Calculated properties

tetragonal Ta3Mo5 [I4mm, no. 107] by optB88-vdW -> electronic density of states near the Fermi level (within about 0.4 eV) 0.542 states/eV per atom
hexagonal SrZn2 [P63/mmc, no. 194] by HSE12 -> electronic density of states near the Fermi level (within about 0.4 eV) 0.397 states/eV per atom